DFT results

HSE06+D3 run on 3R-gallium selenide, -0.8% uniaxial strain along [11-20] finished: cell parameter a = 3.759 Å, lattice constant c = 24.56 Å, density ρ = 4.955 g cm⁻³, mean nearest-neighbour (NN) spacing = 2.451 Å, shortest Se nearest-neighbour distance = 2.452 Å, longest Se bond length in the first coordination shell = 2.459 Å [lab value: unstrained GaSe (hexagonal, layered): density 5.03 g/cm³; unstrained GaSe (γ, R3m): a = 3.755, c = 23.92 Å]
HSE06 hybrid DFT run on Ti₅Cr in #2 finished: formation enthalpy = 0.23 eV per atom
optB88-vdW run on Sc₂PN in #166 finished: formation enthalpy = -1.72 eV per atom
DFT (PBEsol) run on RaCd₂Sb₂ in #164, at 4 GPa finished: lowest zone-center optical phonon frequency (negative if imaginary) = 41.28 1/cm
PBEsol+D3 run on Rb₂SrO₂ in #164 (remark: doubtful: it relaxed to a cell whose proportions differ from the given one's by over 8%) finished: lowest zone-center optical phonon frequency (negative if imaginary) = 68.15 1/cm
GW (G0W0@PBE) run on B₂NP in #115 finished: calculated min. direct gap = 1.265 eV
DFT (PBEsol) run on TaV₃CN in #8 (remark: doubtful: the cells may differ in a second way, such as a distortion that only some of them made, so their differences needn't come from the stated change) finished: room-temperature resistivity = 21.9 micro-ohm cm
HSE06 hybrid DFT run on AgNi₂VS₄ in #111, -1.2% uniaxial strain along [110] finished: net magnetic moment μ = 0.25 μ_B/atom